Simulation summary

## α-B2O3 (P3121)
HSE06 results
total magnetic moment per atom: 0.00 μB/atom

## Sr7Sb4 (No. 12)
r2SCAN results
total magnetic moment per atom: 0.00 μB/atom

## Ni3Cu2Na5O10 (No. 2)
r²SCAN+U results
remark: the magnetic order is undecided
total magnetic moment per atom: 0.00 μB/atom

## In2BaO4 (No. 11)
PBEsol results
total magnetic moment per atom: 0.00 μB/atom

## HgCu2Br4 (No. 121)
r²SCAN+rVV10 results
total magnetic moment per atom: 0.00 μB/atom

## Ni9Mg2Y (No. 166)
r2SCAN results
total magnetic moment per atom: 0.27 μB/atom

## PbMgLi2 (No. 225)
r2SCAN results
total magnetic moment per atom: 0.00 μB/atom

## PtK2As2 (No. 65)
r²SCAN+rVV10 results
total magnetic moment per atom: 0.06 μB/atom

## PmKF4 (No. 123)
r2SCAN results
remark: 4f moments left out
total magnetic moment per atom: 0.00 μB/atom

## SrHCl (No. 129)
r²SCAN+rVV10 results
total magnetic moment per atom: 0.00 μB/atom

## Li2SeO4·H2O (No. 4)
PBE results
total magnetic moment per atom: 0.00 μB/atom

## Ti3Fe4NiO12 (No. 1)
r²SCAN+U results
total magnetic moment per atom: 0.50 μB/atom

## CaBeCO2F4 (C2)
r2SCAN results
total magnetic moment per atom: 0.00 μB/atom

## CuRb2Br6 (No. 15)
r²SCAN+rVV10 results
total magnetic moment per atom: 0.00 μB/atom

## WCrTl3Cl9 (No. 160)
r2SCAN results
total magnetic moment per atom: 0.43 μB/atom

## Ruddlesden–Popper PbCs2I2Cl2
r²SCAN+rVV10 results
total magnetic moment per atom: 0.00 μB/atom

## Mo2AlRbO8 (No. 164)
PBEsol results
total magnetic moment per atom: 0.00 μB/atom

## V2LiCsCl6 (No. 187)
r²SCAN+rVV10 results
total magnetic moment per atom: 0.00 μB/atom

## ZnCaOS (No. 186)
r²SCAN+rVV10 results
total magnetic moment per atom: 0.00 μB/atom

## ScAg2Al (Fm-3m)
PBE results
total magnetic moment per atom: 0.00 μB/atom

## NiMgCaH4 (No. 198)
r2SCAN results
total magnetic moment per atom: 0.00 μB/atom

## BaWO4 (I-4)
PBE0 results
total magnetic moment per atom: 0.00 μB/atom

## ZrNiI6 (No. 146)
r²SCAN+rVV10 results
remark: the magnetic order is undecided
total magnetic moment per atom: 0.25 μB/atom

## Pt3Mo (No. 59)
r2SCAN results
total magnetic moment per atom: 0.00 μB/atom